DFT results

* alpha-quartz SiO2 (#154), substitutional tin impurity at the silicon site next to lithium at an interstitial site (Sn_Si–Li_i), charge 0, spin 1/2, about C1 symmetry, nucleus: Li with 4 O at 1.83 to 2.00 Å and 1 Si at 2.59 Å, part of the defect, 2.9 Å from the atom with the most spin: HSE smallest-magnitude principal value of the ⁷Li hyperfine tensor -0.17 MHz, intermediate-magnitude principal value of the ⁷Li hyperfine tensor 0.51 MHz, largest-magnitude principal component of the ⁷Li HFC tensor 2.86 MHz
* wurtzite GaN, substitutional lithium impurity at the gallium site next to hydrogen at an interstitial site (Li_Ga–H_i), charge +1, spin 1, about Cs symmetry, nucleus: Li with 4 N at 1.91 to 2.25 Å, 1 H at 2.01 Å and 3 Ga at 2.55 to 2.59 Å, part of the defect, 2.05 Å from the atom with the most spin: HSE smallest-magnitude principal value of the ⁷Li hyperfine tensor 4.65 MHz, intermediate-magnitude principal value of the ⁷Li hyperfine tensor 8.56 MHz, largest-magnitude principal component of the ⁷Li HFC tensor 13.4 MHz
* beta-Ga2O3 (C2/m), Fe on Ga's site next to Li on Ga's site, charge 0, spin 5/2, on the Ga site with 4 O at a mean 1.84 Å and the Ga site with 6 O at a mean 2.00 Å, about C1 symmetry, nucleus: Li with 4 O at 1.81 to 2.00 Å, part of the defect, 3.27 Å from the atom with the most spin: HSE smallest-magnitude principal value of the ⁷Li hyperfine tensor -0.06 MHz, intermediate-magnitude principal value of the ⁷Li hyperfine tensor 0.88 MHz, largest-magnitude principal component of the ⁷Li HFC tensor -1.58 MHz
* 2H-AlN, substitutional lithium impurity at the aluminum site next to a substitutional yttrium impurity at the aluminum site (Li_Al–Y_Al), charge -1, spin 1/2, about Cs symmetry, nucleus: Li with 4 N at 1.95 to 2.18 Å, part of the defect, 2.18 Å from the atom with the most spin: HSE smallest-magnitude principal value of the ⁷Li hyperfine tensor -1.67 MHz, intermediate-magnitude principal value of the ⁷Li hyperfine tensor -9.00 MHz, largest-magnitude principal component of the ⁷Li HFC tensor -9.64 MHz